Computed values

formula; symmetry; case; expt.; method; remark; result
Ti2HfBa3O9; Pmm2, No. 25; neutral missing oxygen atom (site 3 of 6), 30 atoms per supercell, pure elements as reference; -; MACE-MPA-0+D3(BJ) (machine-learned potential); -; energy of formation 5.36 eV
orthorhombic tridymite (SiO2); C222_1, No. 20; (110) facet, 13.1 Å thin film; SiO2 (phase not stated): electron affinity 0.9 eV; HSEsol; -; electron affinity 4.49 eV
2H-CuAlO2; P63/mmc; (11-20) surface, 5.7 Å film; -; MACE-MPA-0 (machine-learned potential); -; surface energy σ 1.17 J m-2
PbSb2O6-type SrSb2O6; P-31m; (11-20) surface, 5.4 Å film; -; DFT-r2SCAN; -; valence band maximum below the vacuum level 6.92 eV
ZrTiSi2; Pmn21; Ta substituting for Ti, 25% Ta; -; DFT (LDA); -; DOS within ~0.4 eV of EF 0.403 states/eV per atom
Zn2MgO3; P3m1, No. 156; -; -; rigid-ion Morse (force field); -; volume per atom 11.8 Å³/atom
NbWS2Se2; P3m1, No. 156; sulfur-site phosphorus (next to 3 W), 1/8 substitution; -; DFT (LDA); doubtful: it includes the strain energy of another functional's geometry; substitutional energy 1.80 eV
ZnSe; -; thin film exposing the (110) face, thickness: approx. 8 Å; -; PBE0@PBE; -; electron affinity 3.14 eV
(001)-oriented PtCo surface; P2/m, No. 10; 12.9 Å thin film; -; SevenNet-l3i5 (machine-learned potential); -; surface energy σ 1.95 J m-2
orthorhombic BaCl2; Pnma; -; -; PBE0@PBE; -; calculated band gap Eg 7.10 eV
BiSbSeTe2; P2/m; -; -; rev-vdW-DF2; -; volume per atom 32.2 Å³/atom
NiCo2Si6; I4/mmm, No. 139; -; -; DFT-PBEsol; -; volume per atom 12.6 Å³/atom